GGA-PBEsol gives Ge replacing Sb (site 1 of 3) in monoclinic BiSb3S6 in P2_1/m (1 in 12) a substitution energy of 0.46 eV.
HSE predicts that Nb replacing Sc in tetragonal intermetallic Sc4RuIr3 in I4/mmm (1 in 16) (remark: doubtful) has a substitution energy of 0.62 eV.
optB88-vdW predicts that Zn replacing Al in monoclinic intermetallic Pt4Pd3Al in C2/m (1 in 4) (remark: doubtful: it includes the strain energy of another functional's geometry) has a substitution energy of 1.44 eV.
GGA-PBEsol gives C substituting for O (4-fold site) in MgCu2O3 in Pmmn (1 in 24) a substitution energy of 5.86 eV.
AM05 predicts that Si replacing Al (next to 6 Al, 2 Cu and 6 Ru) in monoclinic intermetallic Ru5CuAl6 in C2/m (1 in 12) (remark: doubtful: it includes the strain energy of another functional's geometry) has a substitution energy of -0.68 eV.
r²SCAN gives Ni replacing Fe in tetragonal diiron boride (Fe2B) in I4/mcm (1 in 16) (remark: doubtful) a substitution energy of 0.09 eV.
PET-MAD-S 1.6 (machine-learned potential) gives P substituting for S (next to 3 Hf and 3 Sc) in Sc3HfC2S2 in P3m1 (1 in 8) a substitution energy of 1.51 eV.
GGA-PBEsol gives Cr replacing Mn in tetragonal intermetallic MnCuZn6 in P4/mmm (1 in 4) a substitution energy of 0.47 eV.
r2SCAN-L gives Sr substituting for La in CaLaPd5P2 in P4/mmm (1 in 4) (remark: doubtful: it includes the strain energy of another functional's geometry) a substitution energy of 0.80 eV.
MACE-MPA-0 (machine-learned potential) predicts that Ga replacing Cu in monoclinic Rb2CuCl2Br2 in P2_1/c (1 in 4) has a substitution energy of -2.10 eV.
vdW-DF gives Cu replacing Li (13-fold site) in trigonal lithium antimonide Li2Sb in P31c (1 in 36) (remark: doubtful) a substitution energy of 1.41 eV.
r²SCAN predicts that Pt replacing Si in cubic nickel disilicide (NiSi2) in Fm-3m (1 in 32) has a substitution energy of -1.36 eV.